When MnCo2Al3 (space group P4/mmm) is calculated with DFT-r2SCAN, the Re(ε) at 633 nm is 1.3 and the ε_2 at 633 nm is 16.
When hexagonal Ni12Nb2P7 (space group P-6) is calculated with DFT-r2SCAN, the Re(ε) at 633 nm is 0.61 and the ε_2 at 633 nm is 19.
We ran DFT-r2SCAN on hexagonal Sn2Pd4YCa (space group P-6m2) and found that its Re(ε) at 633 nm is -4.6 and its ε_2 at 633 nm is 7.9.
We ran DFT-r2SCAN on monoclinic AuPt5La6 (space group C2/m) and found that its Re(ε) at 633 nm is -23 and its ε_2 at 633 nm is 20.
When tetragonal NbLaPO (space group P4/nmm) is calculated with DFT-r2SCAN, the Re(ε) at 633 nm is 9.8 and the ε_2 at 633 nm is 5.7.
When hexagonal GaTi4GeN2 (space group P-6m2) is calculated with DFT-r2SCAN, the Re(ε) at 633 nm is 4.3 and the ε_2 at 633 nm is 21.
We ran DFT-r2SCAN on La4Ag2GaAl (space group R-3m) and found that its Re(ε) at 633 nm is -1.2 and its ε_2 at 633 nm is 19.
When tetragonal GaTi4Si (space group P4/mcc) is calculated with DFT-r2SCAN, the Re(ε) at 633 nm is 1.3 and the ε_2 at 633 nm is 22.
We ran DFT-r2SCAN on orthorhombic Zn6Ag2Sc (space group Immm) and found that its Re(ε) at 633 nm is -10 and its ε_2 at 633 nm is 22.
When tetragonal AuBaTe2 (space group I-42d) is calculated with r2SCAN+rVV10, the Re(ε) at 633 nm is 6.4 and the ε_2 at 633 nm is 5.5.
We ran DFT-r2SCAN on BaSrIn (space group Pnma) and found that its Re(ε) at 633 nm is -5.1 and its ε_2 at 633 nm is 12.
When monoclinic Al5Cu4Ni (space group C2/m) is calculated with DFT-r2SCAN, the Re(ε) at 633 nm is 1.9 and the ε_2 at 633 nm is 14.
When hexagonal Bi2MoZr6 (space group P-62m) is calculated with DFT-r2SCAN, the Re(ε) at 633 nm is 1.8 and the ε_2 at 633 nm is 22.
When tetragonal Ga2Th (space group I4_1/amd) is calculated with DFT-r2SCAN, the Re(ε) at 633 nm is 3.9 and the ε_2 at 633 nm is 25.
We ran DFT-r2SCAN on orthorhombic RhPt2ZnO6 (space group Cmmm) and found that its Re(ε) at 633 nm is 10 and its ε_2 at 633 nm is 5.3.
When tetragonal In2Pd (space group I4/mcm) is calculated with DFT-r2SCAN, the Re(ε) at 633 nm is -13 and the ε_2 at 633 nm is 11.